First-principles data

In the lab, the (110) surface of AlSb (F-43m) shows an electron affinity of 3.65 eV (single crystal, (110) face, photoelectric threshold minus gap). When the (110) surface plane of zinc blende aluminium antimonide (slab thickness = 17.4 Å) is calculated with DFT-PBEsol, the electron affinity is 4.3 eV. We ran DFT (LDA) on ZnCdTe2 [P-4m2] and found that its shear modulus (Hill average) is 19.66 GPa, its Young's modulus (Hill average) is 52.20 GPa, its energy of mixing from CdTe and ZnTe in the F-43m structure is 10.80 meV/atom, its Poisson's ratio (Hill average) is 0.328, its longitudinal speed of sound in a polycrystal is 3.565 km/s and its transverse speed of sound in a polycrystal is 1.806 km/s. We ran PW91 on the (110) surface of CoRuAl2 [P4/mmm] (6.2 Å film) and found that its calculated band gap is 0.0 eV. When Bi3As5 [R3m, #160] is calculated with r2SCAN+D3(BJ), the density of states within about 0.4 eV of the Fermi level is 0.150 states/eV per atom and the energy of mixing from Bi and As in the R-3m structure is -7.767 meV/atom. We ran HSE06@PBE on the (010) surface plane of NbTaO5 [P21/m, #11] (slab thickness = 9.6 Å) and found that its ionization potential is 7.3 eV. We ran DFT-PBEsol on the (001) surface of ε-FeSi [P213] (8.8 Å film) (remark: doubtful) and found that its work function is 4.7 eV. When the (11-20) surface plane of WSiC2 [R3m, #160] (slab thickness = 4.7 Å) is calculated with DFT-PBEsol (remark: doubtful: it includes the strain energy of another functional's geometry), the surface energy is 2.2 J/m2. When the (001) surface plane of B1 cadmium monoxide (slab thickness = 9.4 Å) is calculated with DFT (r2SCAN), the electron affinity is 4.8 eV.